## BiSbSe2Te (R3m), sheet, 2 layers
r2SCAN+D3(BJ) results
remark: doubtful
electron affinity: 4.69 eV

## LiCuS2 (Pnnm), (100) surface, 8.8 Å film
DFT-PBE results
electron affinity: 5.21 eV

## InS (P63/mmc), sheet, 2 layers
DFT-HSE06 results
electron affinity: 4.30 eV

## (0 0 1)-oriented KNa2SbS4 surface (I-42m), 11.7 Å thick
DFT-r2SCAN results
electron affinity: 3.70 eV

## (11-20)-oriented InGaPAs surface (R3m), 8.3 Å thick
r2SCAN+D3(BJ) results
electron affinity: 3.86 eV

## 2H-tungsten ditelluride, nanosheet, 4-layer stack
HSE06@PBE results
electron affinity: 3.40 eV

## (11-20)-oriented ordered Cd0.5Zn0.5O surface (P3m1), 5.2 Å thick
DFT-PBE results
electron affinity: 4.69 eV

## InGaS2 (P3m1), sheet, 1 layer
r2SCAN+D3(BJ) results
remark: doubtful
electron affinity: 4.01 eV

## (11-20)-oriented CdZnSeTe surface (R3m), 8.6 Å thick
WC results
electron affinity: 4.05 eV

## (1 0 0)-oriented layered perovskite KLaTiO4 surface, 9.5 Å thick
DFT-HSE06 results
electron affinity: 1.33 eV

## (0 1 0)-oriented tantalum pentoxide surface (Cmmm), 13.0 Å thick
DFT-PBE results
electron affinity: 4.83 eV
expt.: Ta2O5 (phase not stated): electron affinity 3.3 eV

## (0 0 1)-oriented barium hydride surface (Pnma), 3.9 Å thick
HSEsol results
electron affinity: 1.09 eV

## HfGeO4 (Cmmm), (100) surface, 13.0 Å film
HSE06@PBE results
electron affinity: 6.38 eV

## Cd2SeTe (R3m), (11-20) surface, 8.9 Å film
DFT-PBEsol results
electron affinity: 4.13 eV

## (11-20)-oriented ordered AlP0.5As0.5 surface (R3m), 5.9 Å thick
revPBE results
electron affinity: 5.03 eV

## ordered GaTe0.5Se0.5 (P-3m1), nanosheet, 2-layer stack
DFT (LDA) results
electron affinity: 3.99 eV

## ZnGeBr6 (R3), sheet, 3 layers
PBE+D3(BJ) results
remark: doubtful
electron affinity: 5.54 eV

## (11-20)-oriented Pb4C3Ge surface (P3m1), 7.9 Å thick
DFT-PBE results
electron affinity: 4.25 eV

## (11-20)-oriented ordered SnSe0.5Te0.5 surface (R-3m), 8.8 Å thick
DFT (LDA) results
electron affinity: 4.24 eV

## zircon (ZrSiO4), (1 1 0) slab, 9.4 Å thick
DFT-PBEsol results
electron affinity: 3.54 eV

## Bi2O2Se (I4/mmm), (101) surface, 11.0 Å film
DFT (LDA) results
electron affinity: 3.47 eV

## (11-20)-oriented PbSb2O6-type calcium metaantimonate surface (P-31m), 5.3 Å thick
DFT-PBEsol results
electron affinity: 5.42 eV

## GaAlSb2 (R3m), (11-20) surface, 6.6 Å film
DFT-HSE06 results
electron affinity: 4.55 eV

## wurtzite MgTe (P63mc), (11-20) surface, 11.5 Å film
DFT (LDA) results
electron affinity: 3.61 eV